NdAgBi2 (space group P4/nmm) was studied in r2SCAN+rVV10 (remark: 4f moments left out), where its magnetic moment equals 0.00 μB/atom.
Within r2SCAN+D4, 2H-tungsten sulfoselenide is found to have a magnetic moment of 0.00 μB/atom.
Bi4I2LiSr3 (space group I4/mmm, tetragonal) was studied in rev-vdW-DF2, where its magnetic moment equals 0.00 μB/atom.
Within r2SCAN, Be2H2Th (space group P-3m1, trigonal) is found to have a magnetic moment of 0.00 μB/atom.
Within r2SCAN, Ba2CaO6U (space group P21/c, monoclinic) is found to have a magnetic moment of 0.00 μB/atom.
Within r2SCAN, Al2C2NTi5 (space group R-3m, rhombohedral) is found to have a magnetic moment of 0.00 μB/atom.
CaCl2-type calcium bromide (space group Pnnm, orthorhombic) was studied in r2SCAN, where its magnetic moment equals 0.00 μB/atom.
S8Sn7 (space group Fm-3m, cubic) was studied in r2SCAN+rVV10, where its magnetic moment equals 0.00 μB/atom.
Within r2SCAN, NaPd2Sb (space group Fm-3m, cubic) is found to have a magnetic moment of 0.00 μB/atom.
Within r2SCAN, AlScTc2 (space group Fm-3m, cubic) is found to have a magnetic moment of 0.00 μB/atom.
Within r2SCAN+rVV10, Rb6Zn2O5 (space group C2/m) is found to have a magnetic moment of 0.00 μB/atom.
Within r2SCAN+rVV10, barium cyanamide (space group R3c, rhombohedral) is found to have a magnetic moment of 0.00 μB/atom.
Within r2SCAN, In2Rh (space group P4/mmm, tetragonal) is found to have a magnetic moment of 0.00 μB/atom.
Within r2SCAN, Cu4SnZr (space group F-43m, cubic) is found to have a magnetic moment of 0.00 μB/atom.
NaP3Zn4 (space group P4/mmm, tetragonal) was studied in rev-vdW-DF2, where its magnetic moment equals 0.00 μB/atom.
Within r2SCAN+rVV10, 3C-gallium phosphide is found to have a magnetic moment of 0.00 μB/atom.
Ca4Sb3 (space group I-43d, cubic) was studied in r2SCAN, where its magnetic moment equals 0.00 μB/atom.
In2Pt2SnZn (space group P-4m2, tetragonal) was studied in r2SCAN, where its magnetic moment equals 0.00 μB/atom.
Within r2SCAN, NbSbTc (space group I4/mmm, tetragonal) is found to have a magnetic moment of 0.00 μB/atom.
Within PBE, BaCu2 (space group P6/mmm, hexagonal) is found to have a magnetic moment of 0.00 μB/atom.
titanium dibromide (space group P-3m1, trigonal) was studied in r2SCAN+rVV10, where its magnetic moment equals 0.00 μB/atom.
In10Pb3Te3 (space group I4/mmm) was studied in r2SCAN+rVV10, where its magnetic moment equals 0.00 μB/atom.
Within r2SCAN, CaIn2 (space group Imma, orthorhombic) is found to have a magnetic moment of 0.00 μB/atom.
Within r2SCAN, Ca2O5W (space group C2/c, monoclinic) is found to have a magnetic moment of 0.00 μB/atom.